Simulation summary

[r2SCAN-D4//ωB97X-D3(BJ)] gas-phase dissociative ionization e⁻ + BMe(NH2)2 → B(NH2)2⁺ + CH3 + 2 e⁻ (remark: not checked against measurements): thermodynamic energy threshold E_thr at 0 K = 10.06 eV